Simulation summary

compound	space group	case	functional	remark	isotropic HFCC of ⁸⁹Y [MHz]	Y-89 axial HFCC b (A∥ = a_iso + 2b) [MHz]
cubic Y2O3	Ia-3	interstitial O, charge -1, spin 1/2, about C1 symmetry, nucleus: Y with 7 O at 2.29 to 2.40 Å, 2.36 Å from the atom with the most spin	HSE06	this charge is never the stable one; the isotropic part lacks core polarization	3.05	-0.41